DFT results

formula, symmetry, functional, magnetic moment [μB/atom]
GdAu2, P6222, r2SCAN, 2.48